Simulation summary

With PBEsol, we obtain for monoclinic Tl2PbSe3 [C2/m, No. 12] an average Pb-site bond length (4 nearest neighbors) of 2.980 Å.

With PBE, we obtain for monoclinic Pb3Ge5 [Cm, No. 8] an average Pb-site bond length (4 nearest neighbors) of 2.806 Å.

With rVV10, we obtain for PbP [C2/m] an average Pb-site bond length (4 nearest neighbors) of 3.182 Å.